First-principles data

r2SCAN + SOC run on ZnCN2 [R-3m], holes finished: Seebeck coefficient at 300 K (doping 1e+18 per cm³) = 733 μV/K, Seebeck coefficient at 300 K (doping 1e+19 per cm³) = 535 μV/K, Seebeck coefficient at 300 K (doping 1e+20 per cm³) = 337 μV/K, Seebeck coefficient at 300 K (doping 1e+21 per cm³) = 141 μV/K
r2SCAN+rVV10 and r2SCAN run on C12H16AgBF4N4O2 [P-4] finished: hole Frohlich coupling = 13.6, mean longitudinal polar phonon = 19 meV
PBEsol + SOC run on trigonal PdAuBi2 [P-3m1, no. 164] finished: superconducting temperature at other mu star (0.10) = 0.80 K, superconducting temperature at other mu star (0.16) = 0.21 K
r2SCAN + SOC run on tetragonal Rb2HgO2 [I4/mmm, no. 139], n-type conduction finished: highest power factor over relaxation time (300 K) = 18 ×10¹⁰ W/(m K² s), highest power factor over relaxation time (600 K) = 43 ×10¹⁰ W/(m K² s), highest power factor over relaxation time (900 K) = 63 ×10¹⁰ W/(m K² s)
DFT-r2SCAN run on tetragonal Al2CS [I-42d, no. 122] finished: vibrational free energy (50 K) = 75 meV/atom, vibrational free energy (100 K) = 74 meV/atom, vibrational free energy (200 K) = 68 meV/atom, vibrational free energy (298 K) = 55 meV/atom, vibrational free energy (600 K) = -19 meV/atom, vibrational free energy (1000 K) = -171 meV/atom
r2SCAN + SOC run on 1T'-molybdenum ditelluride (remark: The undoped crystal's own electrons and holes change the coefficient by 10 μV/K or more up to 10²⁰ per cm³ at 300 K, up to 10²¹ at 600 K and up to 10²¹ at 900 K, and the second set's often at heavier doping and lower temperature too. Those values, of which some even have their sign reversed, hang on the overlap, and on giving electrons and holes the same relaxation time. r2SCAN can close a real gap. HSE06 gives these bands no gap) finished: undoped Seebeck coefficient (300 K) = -17 μV/K, undoped Seebeck coefficient (600 K) = -12 μV/K, undoped Seebeck coefficient (900 K) = -4 μV/K
DFT-r2SCAN run on monoclinic ordered Ga0.75Al0.25N [Cm, no. 8], at 300 K finished: frequency below which heat is carried (50%) = 90 cm-1, frequency below which heat is carried (90%) = 185 cm-1
r2SCAN+rVV10 run on rhombohedral HgGa4Sb4Te [R3m, no. 160] finished: mean on site force constant (Hg) = 76 N/m, mean on site force constant (Ga) = 128 N/m, mean on site force constant (Sb) = 150 N/m, mean on site force constant (Te) = 114 N/m
HSE06 + SOC run on tetragonal SrSnF4 [P4/nmm, no. 129], n-type conduction finished: highest power factor over relaxation time (300 K) = 13 ×10¹⁰ W/(m K² s), highest power factor over relaxation time (600 K) = 25 ×10¹⁰ W/(m K² s), highest power factor over relaxation time (900 K) = 37 ×10¹⁰ W/(m K² s)
DFT-r2SCAN run on BiMnS2Cl [Pnma], at 300 K finished: median speed (heat carriers along the best direction) = 1.4 km/s, median lifetime (heat carriers along the best direction) = 6.9 ps
r2SCAN+rVV10 run on Rb3SbS3 [P213] finished: rms displacement along one axis at 298 K (Rb) = 0.167 Å, rms displacement along one axis at 298 K (Sb) = 0.153 Å, rms displacement along one axis at 298 K (S) = 0.159 Å
r2SCAN + SOC run on trigonal InGaTeO6 [P-31c, no. 163], n-type conduction finished: Seebeck coefficient at 300 K (doping 1e+18 per cm³) = -317 μV/K, Seebeck coefficient at 300 K (doping 1e+19 per cm³) = -139 μV/K, Seebeck coefficient at 300 K (doping 1e+20 per cm³) = -36 μV/K